{"formula": "bare surface of amorphous InGaZnO₄", "case": "band of the rock of CH3 bonded to Ga (mixed with the rock of CH3 bonded to Al; 2 modes per cell) at the reacting site before the step AlMe2* → AlMe* + Me* (earlier: AlMe3 monomer dissociates at its bond to Me), supercell cross-section 1.2 nm²", "xc": "rev-vdW-DF2", "remark": "not checked against measurements; one small patch, and a learned potential made the glass", "surface-normal component of the infrared intensity per cell [km/mol]": 1.5}